Simulation summary

## Ag2Ga2SSe3 (P3m1)
PBE+D3(BJ) results
mass density: 5.245 g/cm^3
avg. NN distance r_NN: 2.465 Å
lattice parameter along the a axis: 3.820 Å
unit cell dimension c: 15.63 Å
average of the 4 shortest interatomic distances from the Ag site: 2.559 Å

## Ti4SeS7, two-dimensional structure
DFT-PBE results
E_vac − E_F: 5.61 eV

## Cu3PS4 (Pm)
DFT-r2SCAN results
DOS near E_F (about ±0.2 eV): 0.385 states/eV per atom

## GaB7N8 (Imm2), under 1 GPa
r²SCAN+D4 results
V/N: 9.5 A^3/atom

## HfNi2Si2 (I4/mmm), +1% uniaxial strain along [001]
RPBE results
V/N: 13.9 A^3/atom

## WMoN2 (Pmc2_1), (100) in-plane biaxial strain of +3%, no out-of-plane cell relaxation
DFT-r2SCAN results
avg. NN distance r_NN: 2.194 Å
shortest Mo–neighbor distance in the first coordination shell: 2.226 Å
longest Mo–neighbour distance in the first coordination sphere: 2.328 Å

## WCu (R-3m), under biaxial strain of -1.5% in the (0001) plane
DFT-PBE results
DOS near E_F (about ±0.2 eV): 0.579 states/eV per atom
mean Fermi velocity ⟨v_F⟩: 6.173 10⁵ m/s

## Hg5Se4Te (I-4m2)
revPBE+D3(BJ) results
V/N: 30.4 A^3/atom

## Cs2PbGeI6 (P4/mmm), under 3 GPa
DFT-HSE06 results
calculated electronic band gap: 0.91 eV

## NbPtSe2Te2 (P3m1)
rev-vdW-DF2 results
mass density: 7.880 g/cm^3
avg. NN distance r_NN: 2.644 Å
lattice parameter along the a axis: 3.740 Å
unit cell dimension c: 12.20 Å
average of the 6 shortest interatomic distances from the Nb site: 2.741 Å

## MgZnTe2 (P3m1)
DFT-PBEsol results
E_f: -0.59 eV per atom

## AlB2-type NbB2 (P6/mmm), [0001] axis strained uniaxially by +2%
DFT (LDA) results
V/N: 9.1 A^3/atom